DFT results

crystal & symmetry & functional & elastic shear modulus [GPa] & Young's modulus of elasticity [GPa] \\
\hline
triclinic AsNb$_{7}$NiO$_{32}$V$_{7}$ & No. 1 & r2SCAN+U & 107 & 276 \\
Ni23RuO24 & C2/m & r2SCAN+U & 103 & 265 \\